DFT results

r2SCAN+D3(BJ) run on GaAl2BAs4 in R3m finished: calculated largest spacing between adjacent energy levels near the Fermi level = 0.457 eV, calculated energy gap between occupied and unoccupied states = 0.457 eV
PET-OMat-S+D3(BJ) (machine-learned potential) run on In2NP in P3m1, no. 156, point defect As_{N} (site 1 of 3), on 1 of 9 sublattice sites finished: substitution energy E_sub = -0.71 eV
r2SCAN run on Ti3ZrHfN5 in R3m, no. 160, neutral point defect H_{i}, calculated in a cell of 40 atoms finished: near-Fermi-level density of states (DOS, window half-width ≈ 0.4 eV) = 0.365 states/eV per atom
N12-SX run on BaB2SiSe6 in P1, no. 1 finished: calculated largest spacing between adjacent energy levels near the Fermi level = 3.199 eV, calculated energy gap between occupied and unoccupied states = 3.199 eV
r2SCAN run on GeSi3C3Sn in Amm2, N substituting for C (4-fold site), 1 in 12 finished: lattice parameter a = 3.258 angstrom, b = 6.877 angstrom, lattice parameter c = 10.01 angstrom, doped-site bond distance d_avg, averaged over the 2 nearest neighbours = 1.696 angstrom, atomic volume change ΔΩ/Ω0 = 0.019 %
PBEsol run on Zr2Ta2Rh in I4/mmm, (101) surface, 6.5 Å film finished: near-Fermi-level density of states (DOS, window half-width ≈ 0.2 eV) = 1.033 states/eV per atom
r2SCAN run on HfTi3Ta4Cr4 in P2/m finished: near-Fermi-level density of states (DOS, window half-width ≈ 0.4 eV) = 0.936 states/eV per atom, excess enthalpy over a mechanical mixture of Imma TiTaCr and Imma HfTaCr = 5.960 meV/atom
PBEsol run on Hg4BeTe5 in Cm, no. 8 (remark: without LO-TO splitting) finished: highest phonon wavenumber at q = 0 (without LO–TO splitting) = 437 cm⁻¹
PBEsol run on IrF4 in Fdd2, no. 43, (100) surface, d_slab = 7.0 Å (remark: doubtful) finished: largest single-site spin moment (m_max) = 1.326 μB
r2SCAN+rVV10 run on PdFeSb4 in P21/c, no. 14, (010) surface, d_slab = 6.4 Å (remark: doubtful: the cells may differ in a second way, such as a distortion that only some of them made, so their differences needn't come from the stated change) finished: work function Φ = 4.59 eV
r2SCAN run on Mo12Ir2PtAl in Pmm2 finished: lattice parameter a = 4.959 angstrom, b = 4.967 angstrom, lattice parameter c = 9.952 angstrom
PBEsol run on InIr2Mg in P4/mmm, no. 123, neutral point defect Ir_{Mg}, 32-atom cell, chemical potentials of the pure elements finished: formation enthalpy = 1.96 eV
r2SCAN+SOC run on Os2YSi2 in I4/mmm, no. 139, neutral point defect Os_{i}, 25-atom cell, chemical potentials of the pure elements (remark: doubtful: it includes the strain energy of another functional's geometry) finished: formation enthalpy = 4.14 eV
HSE06 run on TiO2(B) in C2/m finished: calculated largest spacing between adjacent energy levels near the Fermi level = 4.447 eV, calculated energy gap between occupied and unoccupied states = 4.447 eV [measured: band gap = 3.0 eV (TiO2 (B), n-type)]
PBEsol+DMFT run on W4NbTa in P-3m1, no. 164, (11-20) surface, d_slab = 4.5 Å finished: calculated band gap = 0.00 eV
r2SCAN run on ZnTe in P42/mnm, no. 136, (100) surface, d_slab = 7.4 Å finished: surface formation energy = 0.13 J/m² [measured: ZnTe (F-43m): surface energy = 0.56 J/m² ((110) face, fracture energy, fracture experiments)]
HSE06 run on AuKSe in Cmcm, no. 63, (010) surface, d_slab = 16.3 Å finished: surface formation energy = 0.16 J/m²
HSE06+D3 run on SiP in R3m, no. 160, nanosheet, thickness of 2 layers finished: nearest-neighbor distance averaged over all atoms = 2.253 angstrom, thickness excluding van der Waals radii = 12.19 angstrom, average spacing between neighboring layers = 7.828 angstrom
PBEsol run on RhCsSe2 in P-3m1, no. 164 (remark: without LO-TO splitting) finished: highest phonon wavenumber at q = 0 (without LO–TO splitting) = 232 cm⁻¹
LDA run on Ga10AgLa2 in C2/m, no. 12, neutral point defect V_{Ga} (site 3 of 4), calculated in a cell of 26 atoms finished: near-Fermi-level density of states (DOS, window half-width ≈ 0.4 eV) = 0.330 states/eV per atom
r2SCAN+D3(BJ)-ATM run on Hg3Cd2S3Se2 in Imm2, no. 44, (010) surface, d_slab = 8.5 Å finished: VBM depth below vacuum = 5.75 eV
r2SCAN run on InFeSc2 in P4/mmm, no. 123, (110) surface, d_slab = 4.5 Å finished: work function Φ = 3.36 eV
N12 run on Al2Ag2Y in P4/nmm, no. 129, (110) surface, d_slab = 4.2 Å finished: work function Φ = 3.81 eV
r2SCAN run on HfN, (11-20)-cut slab, thickness ≈ 8 Å finished: near-Fermi-level density of states (DOS, window half-width ≈ 0.2 eV) = 0.288 states/eV per atom
PBEsol run on SrBaPBr in R3m, no. 160 (remark: doubtful) finished: orientationally averaged effective hole mass (harmonic average) = 1.424 m0
HISS run on SnGaMn, (001)-cut slab, approx. thickness 12 Å, Zn instead of the outermost Sn (remark: doubtful) finished: work function Φ = 4.03 eV
LDA run on Cr3W, (110)-cut slab, approx. thickness 8 Å, Fe instead of the outermost Cr finished: near-Fermi-level density of states (DOS, window half-width ≈ 0.2 eV) = 1.260 states/eV per atom, spin polarisation near the Fermi level = 0.59 %, largest single-site spin moment (m_max) = 2.468 μB
r2SCAN run on Nb5Mo5Si6 in P1, neutral N interstitial, 32-atom cell finished: maximum host-atom displacement Δr_max = 0.237 angstrom
HSE06 run on Hg3Zn5Be2Te10 in Pm, no. 6 finished: median of the optical transition energies = 4.990 eV
HSE06 run on InBiO3 in Pna21, no. 33, (100) surface, d_slab = 8.9 Å finished: VBM depth below vacuum = 6.74 eV
LDA run on TlRbS5 in Cm, no. 8, point defect Cl_{S} (site 3 of 3), on 1 of 20 sublattice sites finished: net magnetic moment of the simulation cell (spin only) = 1 μB, largest single-site spin moment (m_max) = 0.200 μB
PBEsol run on Bi2MgSrCs2 in P-4m2, no. 115, neutral point defect Cs_{Sr}, 24-atom cell, chemical potentials of the pure elements finished: formation enthalpy = 2.63 eV